ScAs (space group P-6m2) by Boltzmann transport at a constant relaxation time (r²SCAN's bands fitted to HSE06's, with spin-orbit coupling) => complexity factor with 10²⁰ holes per cm³ at 600 K 4.6